Formula & System & Functional & Remark & Result \\
\hline
SiO$_{2}$ (amorphous, surface OH: 4.1 nm⁻²) & band of the torsion of OH bonded to Si (one mode per cell) at the reacting site before the step O-H* + O-Hf(NEtMe)3* → (O)2Hf(NEtMe)2* + HNEtMe (earlier: Hf(NEtMe)4 binds at O-H and loses NEtMe as HNEtMe), 1.5 nm² per periodic cell & r2SCAN+rVV10 & such values missed their lab check in r2SCAN+rVV10; one small patch, and a learned potential made the glass & wave number (harmonic) 847 cm^-1; harmonic band position after H → D exchange 610 cm^-1 \\
H/Si(100)-(2×1) at 1 ML coverage (one H on each dimerized Si) & gain peak (mostly the antisymmetric C-H stretch of CH2 bonded to C and Si) in the infrared difference spectrum (after less before, reacting groups only, field normal to the surface, 20 cm-1 line width) of the step Si-H* + Si(nPr)(OMe)3 → Si-Si(nPr)(OMe)2* + MeOH, 1.2 nm² per periodic cell & r2SCAN+rVV10 & the product may have lower forms & wave number (harmonic) 3042 cm^-1 \\